Calculated properties

Formula; Case; Method; Remark; ¹⁷O quadrupolar coupling constant C_Q [MHz]; η_Q
InGaZnO₄ (amorphous, low density, 5.53 g/cm³); "O atom (neighbours Zn at 1.95 Å (which has 5 O), Zn at 1.99 Å (4 O), Zn at 2.15 Å (4 O), In at 2.15 Å (6 O); 3.72 Å from the defect) at an O vacancy holding one H (charge -1; as H on metal; the missing O was bonded to 1 In, 1 Ga and 2 Zn; nearest metals Ga at 1.9 Å, Zn at 2.0 Å, In at 2.2 Å, Zn at 2.7 Å and Ga at 3.5 Å)"; LAK on r2SCAN geometries; "such values missed their lab check; a learned potential made the glass; it may ionize in a larger cell; metals trap two of the electrons, and in HSE06 such forms are almost never as stable as charge +1; the sign means little, as η is near 1"; 1.66; 0.80